{"formula": "Zn at the Σ3(112)[1-10] symmetric tilt GB in fcc Rh", "case": "solute in place of Rh, solute density per area 1.41 nm⁻²", "xc": "r2SCAN + Landauer transport", "remark": "this method missed its lab check on pure metals' clean boundaries; may not be converged", "specific resistance added to the clean boundary's [fΩ m²]": 0.054, "specific resistance [fΩ m²]": 0.421, "mean electron reflection probability [%]": 49.3, "Landauer conductance per area [×10¹⁵ S/m²]": 1.171}
{"formula": "Sn at the Σ5 [001] symmetric tilt grain boundary with (310) boundary plane in fcc Ir", "case": "solute in place of Ir, solute density per area 4.28 nm⁻²", "xc": "LAK + Landauer transport", "remark": "the same calculation in r2SCAN missed its lab check on pure metals' clean boundaries; the solute changed the boundary's structure; may not be converged", "specific resistance added to the clean boundary's [fΩ m²]": 0.062, "specific resistance [fΩ m²]": 0.882, "mean electron reflection probability [%]": 64.0, "Landauer conductance per area [×10¹⁵ S/m²]": 0.7256}
{"formula": "Sn at the Σ3 (112) coherent twin (symmetric tilt about [1-10]) in bcc W", "case": "solute in place of W, solute density per area 8.13 nm⁻²", "xc": "LAK + Landauer transport", "remark": "the same calculation in r2SCAN missed its lab check on pure metals' clean boundaries; may not be converged", "specific resistance added to the clean boundary's [fΩ m²]": 1.23, "specific resistance [fΩ m²]": 2.34, "mean electron reflection probability [%]": 63.1, "Landauer conductance per area [×10¹⁵ S/m²]": 0.2701}
{"formula": "F segregated to the Σ11 (332)[1-10] symmetric tilt GB in face-centred cubic Cu", "case": "solute in place of Cu, solute density per area 3.34 nm⁻²", "xc": "PBEsol + Landauer transport", "remark": "the same calculation in r2SCAN missed its lab check on pure metals' clean boundaries; the solute changed the boundary's structure; may not be converged", "specific resistance added to the clean boundary's [fΩ m²]": 0.309, "specific resistance [fΩ m²]": 0.491, "mean electron reflection probability [%]": 35.5, "Landauer conductance per area [×10¹⁵ S/m²]": 0.7240}
{"formula": "Ru substituting for Ni at the Σ3 (111)[1-10] symmetric tilt grain boundary in CsCl-type NiAl", "case": "1.76 solutes per nm² of boundary", "xc": "PBEsol + Landauer transport", "remark": "the same calculation in r2SCAN missed its lab check on pure metals' clean boundaries; may not be converged", "specific resistance added to the clean boundary's [fΩ m²]": 0.108, "specific resistance [fΩ m²]": 0.787, "mean electron reflection probability [%]": 46.1, "Landauer conductance per area [×10¹⁵ S/m²]": 0.5851}
{"formula": "Cl substituting for Al at the Σ5 (310)[001] symmetric tilt grain boundary in θ-CuAl2", "case": "2.2 solutes per nm² of boundary", "xc": "r2SCAN + Landauer transport", "remark": "this method missed its lab check on pure metals' clean boundaries; may include another fault beside the boundary; may not be converged", "specific resistance added to the clean boundary's [fΩ m²]": 0.303, "specific resistance [fΩ m²]": 0.805, "mean electron reflection probability [%]": 42.7, "Landauer conductance per area [×10¹⁵ S/m²]": 0.5299}
{"formula": "symmetric [1-10] tilt boundary Σ19 (116) with Mg solute in its core in body-centred cubic Mo", "case": "solute in place of Mo, solute density per area 1.63 nm⁻²", "xc": "PBEsol + Landauer transport", "remark": "the same calculation in r2SCAN missed its lab check on pure metals' clean boundaries; may not be converged", "specific resistance added to the clean boundary's [fΩ m²]": 0.042, "specific resistance [fΩ m²]": 0.861, "mean electron reflection probability [%]": 52.3, "Landauer conductance per area [×10¹⁵ S/m²]": 0.6067}
{"formula": "Zn substituting for Al at the Σ3 (111)[1-10] symmetric tilt grain boundary in CsCl-type RuAl", "case": "6.49 solutes per nm² of boundary", "xc": "LAK + Landauer transport", "remark": "the same calculation in r2SCAN missed its lab check on pure metals' clean boundaries; may not be converged", "specific resistance added to the clean boundary's [fΩ m²]": -0.18, "specific resistance [fΩ m²]": 1.34, "mean electron reflection probability [%]": 65.1, "Landauer conductance per area [×10¹⁵ S/m²]": 0.4837}